First-principles data

the reaction Mo(PF3)6(g) + 18 chd(g) → Mo(s) + 18 C6H6(g) + 6 PH3(g) + 18 HF(g) (chd: 1,3-cyclohexadiene) was studied in r2SCAN+rVV10//rev-vdW-DF2 (remark: this method missed its lab check, putting depositions too far uphill), where its electronic reaction energy equals 10.42 eV, its reaction free energy with each gas at 1 bar (200 °C) equals -7.19 eV, its reaction free energy with each gas at 1 bar (300 °C) equals -10.35 eV and its reaction free energy with each gas at 1 bar (400 °C) equals -13.54 eV.
Within rev-vdW-DF2//r2SCAN+rVV10, bis(cyclopentadienyl)ruthenium adsorbed on pristine C54-TiSi₂(001) (1.57 nm² periodic slab model) (remark: not checked against measurements; includes a rearrangement of the surface; the adsorbed molecule has a nearly broken bond; the slab has a lower form) is found to have a molecular adsorption energy (negative if bound) of -2.10 eV.
Within rev-vdW-DF2//r2SCAN+rVV10, SiHCl3 adsorbed on a-Si₃N₄ slab terminated by NH₂ (4.3 nm⁻²) and NH (4.3 nm⁻²) (1.16 nm² periodic slab model) (remark: not checked against measurements; includes a surface proton's move; one patch of a glass that a learned potential made; the slab has a lower form) is found to have a molecular adsorption energy (negative if bound) of -0.86 eV.
An F atom (in F5W; bonded to W, and to Si of the surface; one of 2 alike) of reacted WF6 (split into F5W (on Co and Si) and F (on Si)) on clean CoSi₂(111) with the surface stacking sequence Si/Co/Si (coverage = 0.91/nm2) was studied in PBEsol ΔSCF on r2SCAN+rVV10 geometries (remark: its lab check passed, but had no case like this; other products may be lower), where its core-level F 1s binding energy (from the Fermi level, calibrated to one measured line) equals 685.48 eV.